crystal & system & theory & remark & result \\
\hline
TiCpNCl3 adsorbed on N/Ti-terminated TiN(100) & - & rev-vdW-DF2 & this method missed its lab check & formation energy with Ti(s), CH₄(g), HCl(g), NH₃(g) and H₂(g) as reference species -1.32 eV \\
MoN(CO) adsorbed on Mo(110) & - & RPBE//rev-vdW-DF2 & the same calculation in rev-vdW-DF2 missed its lab check & formation energy with Mo(s), CH₄(g), H₂O(g), NH₃(g) and H₂(g) as reference species 1.08 eV \\
F on O's site in amorphous In-Ga-Zn oxide (In:Ga:Zn = 2:1:1) & at an O site originally bonded to Ga at 1.83 Å, Ga at 1.84 Å, Zn at 2.03 Å, Fermi level at the conduction band minimum, against ½F2 and ½O2 & DD-PBE0 & a learned potential made the glass; not checked against measurements; one site in one model; includes a lasting rearrangement of the glass & defect formation energy, q = -1 0.45 eV \\
an interstitial N2 molecule in amorphous In-Ga oxide (In:Ga = 3:1) & at a site beside a void where it rests at charge 0 as an N2 molecule, with N bonded to no metal, and N bonded to In at 2.51 Å, Fermi level at the conduction band minimum, against N2 gas & HSE06 (relaxed in HSE06) & a learned potential made the glass; not checked against measurements; without dispersion; one site in one model & defect formation energy, q = 0 1.42 eV \\
cyclo[CCCHCHCHCH] adsorbed on Rh(211) & - & rev-vdW-DF2 & this method missed its lab check & formation energy (reference species: CH₄(g), H₂(g)) 5.30 eV \\
CH₃C(C)CH(ads) on Ru(101̄1) & - & RPBE//rev-vdW-DF2 & the same calculation in rev-vdW-DF2 missed its lab check & formation energy (reference species: CH₄(g), H₂(g)) 3.85 eV \\
V_O filled by one H in low-density amorphous InGaZnO₄ (mass density 5.53 g/cm³) & mean of 3 sites with 1 Ga + 2 Zn neighbors, EF = E_CBM, relative to ½O₂ and ½H₂ & HSE06 hybrid DFT & a learned potential made the glass; not checked against measurements; some of its traps are shallow in r2SCAN, and may ionise in a larger cell & defect formation energy, q = -1 4.57 eV \\
F_i in a-In-Ga-Zn-O (In:Ga:Zn = 1:3:6) & fluoride site at q = -1, bond lengths F–Ga 1.95 Å and F–Zn 2.02 Å, EF at the CBM, referenced to ½F₂ & r2SCAN meta-GGA & a learned potential made the glass; not checked against measurements; one site in one model & defect formation energy, q = -1 -3.63 eV \\
Al/Ni-terminated NiAl(110) with adsorbed CH₃CH(CH)CH₃ & - & RPBE//rev-vdW-DF2 & the same calculation in rev-vdW-DF2 missed its lab check & formation energy (reference species: CH₄(g), H₂(g)) 4.47 eV \\
CNH₂ on CsCl-type RuSi(110) terminated by both Ru and Si & - & rev-vdW-DF2 & this method missed its lab check & formation energy E_f with respect to gaseous CH₄, NH₃ and H₂ 1.47 eV \\
H interstitial close to the Si(001)/Si₃N₄ interface & 1.5 Å into the amorphous Si3N4 from interface 1, bonded to 1 N at charge +1, bonded to 1 Si at charge -1, Fermi level at the VBM of Si, against H2 molecules & HSE06 hybrid DFT & one site in one model; not checked against measurements & formation energy (q = +1) -0.39 eV; formation energy (q = -1) 1.45 eV \\
CH3NH adsorbed on Si-terminated ZrSi2(021) (axes c < a < b) & - & RPBE//rev-vdW-DF2 & the same calculation in rev-vdW-DF2 missed its lab check & formation energy E_f with respect to gaseous CH₄, NH₃ and H₂ 0.21 eV \\
CH₃CCHC(CH₃)O adspecies on the Al termination of CuAl₂(001) (theta phase) & - & RPBE//rev-vdW-DF2 & the same calculation in rev-vdW-DF2 missed its lab check & formation energy E_f with respect to gaseous CH₄, H₂O and H₂ 5.09 eV \\
Si(CH3)(N(C(CH3)(NCH3))(CH3)) adsorbed on Ni(111) & - & rev-vdW-DF2 & this method missed its lab check & reaction energy of formation from gaseous CH₄, NH₃, SiH₄ and H₂ 2.11 eV \\
Si vacancy close to the SiO₂/strained Si₀.₇₅Ge₀.₂₅(001) interface (in-plane lattice constant of Si) & 8.9 Å into the Si0.75Ge0.25 from interface 2, at a site bonded to 1 Ge + 3 Si, Fermi level at the VBM of Si0.75Ge0.25, against Si & HSE06 hybrid DFT & one site in one model; a nearby site is lower; a lower state of another sort isn't counted; not converged with the cell's size; not checked against measurements & formation energy (q = -1) 4.24 eV; formation energy (q = -2) 4.83 eV \\
W(CH3NCH2)(N(CH3)2) adsorbed on Si-terminated tetragonal WSi2(112) & - & r2SCAN+rVV10//rev-vdW-DF2 & the same calculation in rev-vdW-DF2 missed its lab check & ΔEf [W(s), CH₄(g), NH₃(g), H₂(g) reference] 2.58 eV \\